Calculated properties

DFT-HSE06 predicts that Si-site Ti paired with Si-site C in β-Si₃N₄ (charge -1, spin 1/2, about Cs symmetry, nucleus: Si with 4 N at 1.67 to 1.75 Å, 3.01 Å from the atom with the most spin, mean of 2 alike) (remark: the isotropic part lacks core polarization) has a smallest-magnitude principal value of the ²⁹Si hyperfine tensor of -16.0 MHz, a ²⁹Si hyperfine parameter A_2 (principal values ordered by magnitude) of -16.4 MHz and a largest-magnitude principal component of A(²⁹Si) of -20.4 MHz.